Al3Fe8 in No. 166 by r²SCAN, for the best-conducting or the mean polarisation (remark: above a zero of ε1 at 5.40 eV that is too damped to count) -> lowest plasmon energy (best-conducting or mean polarization) 17.15 eV